DFT results

Ca6O2SiSn (space group P4/mmm) by SCAN (remark: doubtful: it includes the strain energy of another functional's geometry) → mixing energy relative to Ca3SnO and Ca3SiO in the Pm-3m structure 3.197 meV/atom